Simulation summary

## Li$_{2}$ClF$_{3}$ (space group C2/m)
DD-r2SCANH results
calculated band gap E$_{g}$: 5.95 eV

## GaTeI (space group Pmn2$_{1}$)
an independent-particle absorption spectrum (r2SCAN+rVV10, shifted to HSE06's gap) results
optical birefringence at 589 nm: 0.142
real part of the complex refractive index at 589 nm: 2.85
calculated optical absorption edge minus bandgap: 0.31 eV